First-principles data

Compound	Space group	System	Theory	Remark	e²qQ/h (⁹¹Zr) [MHz]	Voronoi atomic spin population ρ [electrons]
baddeleyite (ZrO$_{2}$)	-	N–La complex (NO–LaZr), charge +3, spin 1/2, on the O site with 3 Zr at a mean 2.09 Å, about C1 symmetry, nucleus: Zr with 7 O at 2.04 to 2.44 Å, 3.41 Å from the atom with the most spin	r²SCAN on HSE06 geometries	-	-42.2	0.009
HfZrO4	Pc	Y on Hf's site next to Y on Zr's site, polar orthorhombic phase, Hf and Zr in alternate (001) planes, charge -1, spin 1/2, about C1 symmetry, nucleus: Zr with 7 O at 1.98 to 2.26 Å, 3.09 Å from the atom with the most spin	PBEsol on HSE06 geometries	this charge is never the stable one	26.3	-0.005